Nb solute at the (10$\bar{1}$1)[1$\bar{2}$10] symmetrical tilt grain boundary in hcp Ru, areal solute density 1/0.66 nm⁻² by PBEsol (remark: the same calculation in r2SCAN missed its lab check) => segregation energy from a substitutional site in bulk Ru (negative if bound) (most stable site) -0.42 eV